First-principles data

crystal & system & method & remark & initial-state O 1s core-level binding energy shift relative to the O average in the defect-free film [eV] & O 1s binding energy shift in the initial-state approximation, relative to the same atom without the defect [eV] \\
\hline
amorphous InGaZnO4 (cooled at 270 K/ps) & O atom (bonded to 2 In and 1 Zn; 3.36 Å from the defect) at an O vacancy (charge +2; the missing O was bonded to 2 In and 1 Ga; nearest metals Ga at 2.1 Å, In at 2.4 Å, In at 2.8 Å, Ga at 3.5 Å and In at 3.8 Å) & r2SCAN & not checked against measurements; a learned potential made the glass; includes a lasting rearrangement of the glass; without the cell's charged background, about 0.2 eV higher per unit of positive charge; with the core hole its sign may differ & -0.11 & 0.24 \\